First-principles data

Crystal  Symmetry  Case  Theory  Remark  Result
gas-phase reaction NO → N + O  -  -  rev-vdW-DF2//PBE0-D3(BJ)  not checked against measurements  reaction enthalpy at 298 K 694.2 kJ mol⁻¹
solid Zr(C17H29)(C7H7) (C17H29 has SMILES CC(C)c1c[c-](C(C)C)c(C(C)C)c1C(C)C, C7H7 has SMILES C1=CC=C[CH-]C=C1)  -  molecular solid crystallizing in P21/c, primitive cell containing 4 formula units  r2SCAN+rVV10//rev-vdW-DF2  the same calculation in rev-vdW-DF2 missed its lab check on differences between like compounds  static sublimation energy without vibrational contributions 140.7 kJ mol⁻¹; Δ$_{sub}$H at 298 K (approximated by static Δ$_{sub}$E − 2RT) 135.7 kJ mol⁻¹
Ti5Si3  P63/mcm  0.2 at.% excess Si  RPBE + transition-state theory with r2SCAN vibrations  the same calculation in r2SCAN missed its lab check on diffusion in compounds; a lower path may exist  E$_a$(Si, ⊥ c, 300 °C) for net transport, non-tracer 4.34 eV; log10[D_Si (cm² s⁻¹)] for net mass transport, not tracer diffusion, at 100 °C, ⊥ c -59.2; log10[D_Si (cm² s⁻¹)] for net mass transport, not tracer diffusion, at 300 °C, ⊥ c -38.7; log10[D_Si (cm² s⁻¹)] for net mass transport, not tracer diffusion, at 400 °C, ⊥ c -33.1
α-quartz SiO2  P3221  C on Si's site next to interstitial Cu, in its lowest form at each charge  DFT-r2SCAN  not checked against measurements  V$_{rel}$ (q = 0) 27.0 Å3